r2SCAN+rVV10 run on Nb18Sb11Te31 (P3m1) finished: bulk modulus = 101 GPa
r2SCAN+rVV10 run on AlF4H2NaSr (P321) finished: bulk modulus = 40 GPa
DFT-r2SCAN run on AcAlO6SrTi (P4/nmm) finished: bulk modulus = 192 GPa
DFT-r2SCAN run on L10 RhV finished: bulk modulus = 254 GPa
r2SCAN+rVV10 run on Hg5Li10PbSn4Te20 (I-4) finished: bulk modulus = 29 GPa
r2SCAN+rVV10 run on O4SbSc (P2/c) finished: bulk modulus = 201 GPa
DFT-r2SCAN run on Cu2Ga2Se3Te (C2) finished: bulk modulus = 65 GPa
DFT-r2SCAN run on Ga2TaZn (Cmmm) finished: bulk modulus = 141 GPa
r2SCAN+rVV10 run on Ba2PdSi (R3m) finished: bulk modulus = 18 GPa
DFT-r2SCAN run on CaMg17Y (R3m) finished: bulk modulus = 38 GPa
DFT-r2SCAN run on AlFe (P4/mmm) finished: bulk modulus = 110 GPa [experiment: AlFe (B2, Pm-3m): bulk modulus 150 GPa]
r2SCAN+rVV10 run on CsLi10MgGeSb3S16 (P-1) finished: bulk modulus = 28 GPa
r2SCAN+rVV10 run on Cu4HfTe4 (I-42m) finished: bulk modulus = 60 GPa
DFT-r2SCAN run on AgLu6O18Y5 (P-1) finished: bulk modulus = 141 GPa
DFT-r2SCAN run on Gd3LuTi4O14 (R-3m) finished: bulk modulus = 204 GPa
DFT-r2SCAN run on ScPt6Bi2 (I4mm) finished: bulk modulus = 127 GPa
DFT-r2SCAN run on NbO16Sc2Si4Ta (P-4m2) finished: bulk modulus = 235 GPa
DFT-r2SCAN run on Zr2NF2 (P-3m1) finished: bulk modulus = 71 GPa
DFT-r2SCAN run on As2Ca3CdSe2Zn (R3m) finished: bulk modulus = 56 GPa
DFT-r2SCAN run on pyrite-type P2Pt (Pa-3) finished: bulk modulus = 191 GPa
r2SCAN+rVV10 run on CsSc2AsSe2 (P63/mmc) finished: bulk modulus = 56 GPa
r2SCAN+rVV10 run on InNa2PdPt (P3m1) finished: bulk modulus = 52 GPa
DFT-r2SCAN run on Ag4Ge3Te8Ti (R-3m) finished: bulk modulus = 59 GPa
DFT-r2SCAN run on Cd4NTi2 (P-3m1) finished: bulk modulus = 98 GPa
DFT-r2SCAN run on In2O5Si (C2/c) finished: bulk modulus = 151 GPa
DFT-r2SCAN run on ScPt9In4 (P63/mmc) finished: bulk modulus = 166 GPa
r2SCAN+rVV10 run on AgC2O2 (P21/c) finished: bulk modulus = 43 GPa
DFT (LDA) run on Mo15RuW16 (Immm) finished: bulk modulus = 316 GPa
DFT-r2SCAN run on CSc2 (P-3m1) finished: bulk modulus = 82 GPa
DFT-r2SCAN run on NbSn2 (Fddd) finished: bulk modulus = 104 GPa
DFT-r2SCAN run on CoNb2Si2 (C2/m) finished: bulk modulus = 210 GPa
r2SCAN+rVV10 run on Bi2CoIrSe2 (P212121) finished: bulk modulus = 117 GPa